DFT results

At the DFT-r2SCAN level, a (1 1 0) slab of brannerite-type CuV2O6 in C2/m (O-terminated, with O and V beneath) shows an E_surf of 0.60 J/m^2.

According to DFT-HSE06, the Vac_O-Hf_Si complex in α-quartz SiO2 has a total magnetisation (charge state 0) of 0 μB and a total magnetisation (charge state -1) of 1 μB.

According to r²SCAN with HSE06 band edges, an In_Cd center in Cu2CdSnSe2S2 in C2 (growth conditions most conducive to defect formation) has a formation energy with the Fermi level at midgap of 0.10 eV.

At the r²SCAN+U level, the (11-20) surface of SrCoRuO6 in P312 (ending in half a plane of O over half a plane of O and O) shows a half the trace of the surface stress tensor (tensile positive) of -0.9 N/m.

At the DFT-r2SCAN level, the (001) surface of Sc3Ag4 in I4/mmm (ending in Sc over Ag, Ag, Sc and Ag) shows a workfunction of 3.17 eV.

At the DFT-r2SCAN level, Al in dilute solid solution in V3Te4 in C2/m (remark: it replaces V; with a chemical potential of -0.92 eV for the replaced atom) shows a dissolution energy from the elemental solute of -0.54 eV.

At the r²SCAN with HSE06 band edges level, a Mg_Zn center in ZnCN2 in I-42d (in equilibrium with the host's decomposition products) (remark: further charges may be stable) shows an E_f(q = +2, EF = E_VBM) of 1.10 eV, an E_f(q = +1, EF = E_VBM) of 0.12 eV and an E_f(q = 0, EF = E_VBM) of 0.34 eV.

According to DFT-r2SCAN, the random-alloy phase of Ba0.625Sr0.375Cu2O2 in I41/amd has a mean atomic volume of 15.8 Å^3/atom.

At the DFT-HSE06 level, the (10-11) surface of NaInO2 in R-3m (ending in half a plane of Na over O, from the bulk band edges) shows an EA of 2.29 eV.

According to DFT-r2SCAN, the (001) surface of NpAsSe in P21/m (ending in Se over Np) has an outward relaxation of surface Se atoms relative to the slab center of 0.09 Å.

At the r²SCAN+rVV10 level, a (1 0 0) slab of NH4Sn(SO4)F in P21/c (terminated by F (out of HSF), with Sn, H, O, NHO2, HS (out of HSF) and H beneath, from the bulk band edges) shows an EA of 1.79 eV.

At the DFT-r2SCAN level, GdAl2Si2 in P-3m1 shows a magnetization of 0.83 T and a spin polarization of the density of states at the Fermi level of 18 %.

At the r²SCAN with HSE06 band edges level, S on As's site in Cd2SiAs4 in Pnma (site 4c at 0.1 0.25 0.96, in the growth that favours it most) (remark: further charges may be stable) shows an E_f(q = +1, EF = E_VBM) of 0.60 eV and an E_f(q = 0, EF = E_VBM) of 1.35 eV.

According to r²SCAN+rVV10, the (001) surface of Sc3Te4 in C2/m (ending in half a plane of Sc over Te) has a workfunction of 3.59 eV.

At the PBE0 level, the O_i-Cl_O complex in alpha-Al2O3 in R-3c (remark: Cl_O–O_i(+5) can rearrange into a lower defect; Cl_O–O_i(+5) has rearranged away from the named sites; Cl_O–O_i(+5) may not be converged) shows a (5+/2+) charge transition level above the VBM of 0.43 eV.

At the DFT-r2SCAN level, a (1 0 0) slab of PtAuF6 in P-1 (terminated by a half-occupied layer of AuF2, with F beneath) shows an ESS − EV (filled surface states) of 0.24 eV, an E_CBM − ESS (lowest unoccupied surface state) of 0.28 eV and a half the trace of the surface stress tensor (tensile positive) of -0.2 N/m.

At the r²SCAN+rVV10 with HSE06 band edges level, a Pm_Na center in Na2SiO2(OH)2·4H2O in P-1 (2i Wyckoff site with reduced coordinates (0.13, 0.31, 0.16)) (remark: further charges may be stable; 4f levels left out) shows a (2+/0) charge transition level above the VBM of 3.80 eV and a (2+/0) charge transition level below the CBM of 2.61 eV.

At the r²SCAN+U level, a (1 1 -1) slab of KMo2O2(PO4)(P2O7) in C2/c (terminated by a half-occupied layer of K, with O beneath) shows an averaged surface energy E_surf of 0.45 J/m^2, an E_CBM − ESS (lowest unoccupied surface state) of 0.17 eV and a mean surface stress (fxx + fyy)/2 (tension positive) of -0.4 N/m.

According to DFT-HSE06, a Vac_Al center in sillimanite (Al2SiO5) (Wyckoff site 4a, x = 0, y = 0, z = 0) has a (2-/3-) charge transition level above the VBM of 3.03 eV and a (2-/3-) charge transition level below the CBM of 4.04 eV.

At the DFT-HSE06 level, F on O's site in Ba2Mg(BO3)2 in R-3m shows a (1+/1-) charge transition level above the VBM of 4.15 eV and a (1+/1-) charge transition level below the CBM of 2.46 eV.

At the DFT-HSE06 level, Be on B's site in Li3BO3 in P21/c (remark: further charges may be stable) shows a (1+/0) charge transition level above the VBM of 1.14 eV, a donor ionization energy (1+/0) of 6.13 eV, an acceptor ionization energy (0/1-) of 1.47 eV and a (0/1-) charge transition level below the CBM of 5.80 eV.

At the r²SCAN+rVV10 with HSE06 band edges level, a Mg_Sc center in ScSbTe3 in Pnma shows an acceptor ionization energy (0/1-) of 0.01 eV and a (0/1-) charge transition level below the CBM of 1.14 eV.

At the r²SCAN+rVV10 level, a (2 0 -1) slab of Mg(ClO4)2·2H2O in C2/m (terminated by 2 H, with O beneath) shows a half the trace of the surface stress tensor (tensile positive) of 0.2 N/m.

According to DFT-HSE06, Al on Zr's site in tetragonal SrZrO3 in I4/mcm (remark: The perfect crystal gains by a distortion that a defect or a carrier set off in another calculation, so it is probably unstable at 0 K, and these numbers are for the undistorted form) has a (2+/1+) charge transition level above the VBM of 0.81 eV, a (2+/1+) charge transition level below the CBM of 4.41 eV, a (1+/1-) charge transition level above the VBM of 1.22 eV and a (1+/1-) charge transition level below the CBM of 4.01 eV.